According to rev-vdW-DF2//r2SCAN+rVV10, the reaction [C2H5O]* + Mo(cht)(CO)3 → [C2H5O]Mo(cht)(CO)2* + CO (Mo(cht)(CO)3 = tricarbonyl(cycloheptatriene)molybdenum) at a full inhibitor layer of ethanol (bound by EtOH → C2H5O* + ½ H2; 6.7 per nm²) on W(110) (clean surface) (slab cell with a surface area of 1.48 nm²) (remark: not checked against measurements; from a constrained structure, not a true saddle) has a ΔETS (vs. separated reactants) of 4.46 eV and an activation barrier relative to the adsorbed state of 4.98 eV.
At the transition-state theory on optB88-vdW//r2SCAN+rVV10 level, the reaction HfCp(NMe2)3 → Hf(C5H5)(NMe2)2* + NMe2* (HfCp(NMe2)3 = (cyclopentadienyl)tris(dimethylamido)hafnium) on a-HfO2 with 6.7 F/nm² (at a gas pressure of 10 Pa, in a 1.19 nm² simulation cell) (remark: r2SCAN+rVV10 missed its lab check on sticking probabilities; a higher saddle may lie on the way; no saddle was found; one patch of a glass that a learned potential made; the slab has a lower form) shows a log10 of the forward turnover frequency in s⁻¹ at 250 °C, neglecting the reverse reaction of 4.1.
At the HSE06-D3(BJ)//r2SCAN+rVV10 level, dicobalt hexacarbonyl tert-butylacetylene adsorbed on a full inhibitor layer of (dimethylamino)trimethylsilane (bound by SiMe3(NMe2) + H* → SiC3H9* + C2H7N; 2.8 per nm²) on amorphous SiO2 with 4.1×10¹⁴ OH/cm² (slab cell with a surface area of 1.45 nm²) (remark: not checked against measurements; one patch of a glass that a learned potential made; the slab has a lower form) shows an energy of molecular adsorption, with negative values meaning bound of -0.67 eV.
At the r2SCAN+rVV10 level, the reaction Ru(EtCp)2 → C14H17Ru* + H* (by C-H scission; Ru(EtCp)2 = bis(ethylcyclopentadienyl)ruthenium) at a full inhibitor layer of isopropanol (bound by iPrOH → C3H7O* + ½ H2; 3.4 per nm²) on Cu(111) (clean surface) (slab cell with a surface area of 1.48 nm²) (remark: the inhibitors move aside, over an unknown barrier) shows a transition-state Bader charge of the reacting Cu atom of 0.19 e, a transition-state Bader charge of the reacting C atom of -0.28 e and a transition-state Bader charge of the reacting H atom of -0.08 e.